r2SCAN gives tetragonal RhZnTi₄ [P4/nmm] (+0.75% uniaxial strain parallel to [110]) a mean lateral strain ε_lat of -0.256 %.